Simulation summary

A sheet of SbTaC2 was studied in rev-vdW-DF2 (remark: doubtful), where its ionisation energy equals 6.33 eV. Within DFT (LDA), a freestanding sheet of Sc2SeTe2 (remark: doubtful) is found to have an ionisation energy of 5.44 eV. Within DFT-PBEsol, a freestanding sheet of W2SSe3 (uniaxial strain of +1% in the sheet plane, transverse to the shortest primitive vector) (remark: doubtful) is found to have an ionisation energy of 5.11 eV. A sheet of HfTiS2Se2 (+2.4% uniaxial strain along a shortest lattice vector) was studied in DFT-PBE, where its ionisation energy equals 5.53 eV.